Simulation summary

[ωB97M-V//ωB97X-D3(BJ)] the gas-phase dissociative ionization e⁻ + Ni(EtCp)F → NiF⁺ + EtCp + 2 e⁻ (remark: not checked against measurements): thermodynamic threshold (T = 0 K) = 12.73 eV
[B2GP-PLYP-D3(BJ)//ωB97X-D3(BJ)] gas-phase dissociative ionization e⁻ + GeCpCl3 → GeCl3⁺ + Cp + 2 e⁻ (remark: not checked against measurements): thermodynamic threshold (T = 0 K) = 11.16 eV